DFT results

Task: estimate the r²SCAN result for a Zn atom (with a share of the trapped electrons; neighbours O at 1.97, 1.98 and 2.06 Å; nearest metal In at 2.60 Å; 1.74 Å from the defect) at an O vacancy (charge 0; the missing O was bonded to 1 In and 2 Zn; nearest metals In at 1.3 Å, Zn at 1.7 Å, Zn at 2.7 Å, Zn at 2.8 Å and Zn at 3.2 Å) in amorphous In-Ga-Zn oxide (In:Ga:Zn = 5:1:6) (remark: a learned potential made the glass; includes a lasting rearrangement of the glass).
Answer: gain of s electrons in the atom's sphere (relative to the same atom without the defect) 0.05

Task: estimate the LDA result for vacancy-compensated Ag-doped Hf₀.₅Zr₀.₅O₂ in the antipolar Pbca structure, 6.25% Ag on cation sites, 4.69% V_O on O sites (zero external stress, random alloy modelled by one Hf₁₅Zr₁₅Ag₂O₆₁ SQS) (remark: not checked against measurements).
Answer: shortest edge of the pseudocubic cell 4.954 Å, middle edge of the pseudocubic cell 5.060 Å and longest edge of the pseudocubic cell 5.190 Å

Q: What does r2SCAN ΔSCF on r2SCAN+rVV10 geometries give for an O atom (in C6H14O3V; bonded to C and V; one of 2 alike) of the adsorbed product of the step Si-H* + VO(OiPr)3 → Si-VO(OiPr)2* + iPrOH on H-terminated Si(100)-(2×1) (one H per dimer atom) (at a coverage of 0.85/nm²) (remark: not checked against measurements; the product may have lower forms)?
A: The initial-state part of the O 1s shift (relative to O bonded to C and V in gaseous VO(OiPr)3) is 0.88 eV.

Task: estimate the rev-vdW-DF2 result for Ir(CH₂CHCH₂)₃* dissociation to Ir(CH₂CHCH₂)₂(CH₂CCH₂)* + H* on CO/Ir(111) with 5.6 CO species/nm² (1.61 nm² of surface per periodic cell) (remark: the barrier may be too low, as DFT didn't follow the whole path).
Answer: C-H distance in the transition state (breaking bond) 1.63 Å, magnitude of the transition state's imaginary frequency (rigid slab) 461 cm-1, net Bader charge on the adsorbate in the transition state 0.28 e and zero-point correction to the forward barrier -0.19 eV